{"compound": "W (110), bare", "system": "reaction Ru(EtCp)2 → Ru(EtCp)* + EtCp* (Ru(EtCp)2 = bis(ethylcyclopentadienyl)ruthenium) at a full inhibitor layer of acetic acid (bound by AcOH → C2H3O2* + ½ H2; 7.4 per nm²), surface cell area 1.48 nm², p = 10 Pa", "method": "transition-state theory on r²SCAN+rVV10", "remark": "not checked against measurements; a surface atom is drawn up, over an unknown barrier; from a constrained structure, not a true saddle; its electronic state is in doubt; the inhibitors move aside, over an unknown barrier; with estimated vibrations", "log10 of the prefactor of the reaction from the adsorbed state in s⁻¹ (250 °C)": 12.6, "log10 of the rate constant of the reaction from the adsorbed state in s⁻¹ (250 °C)": -87.1}
{"compound": "hafnium zirconate", "space_group": "Pc", "system": "complex of a substitutional Al impurity at the Hf site and an O monovacancy, ordered phase of the alloy, minimum-energy defect configuration at each q", "method": "HSE", "remark": "not checked against measurements", "relaxation volume (charge 0) [Å³]": -7.1}